Computed values

Sc2LaNi (P4mm) by r2SCAN+rVV10 → volume per atom 23.2 A^3/atom
KSmSe2 (R-3m) by HISS → magnetic moment 1.25 μB per atom
SrCa5P3At3 (Cm), at 1.5 GPa by PET-MAD-S 1.6 (machine-learned potential) → volume per atom 30.8 A^3/atom
WTi2C3 (Amm2) by HSE06 hybrid DFT (remark: doubtful: it includes the strain energy of another functional's geometry) → enthalpy of formation -0.13 eV per atom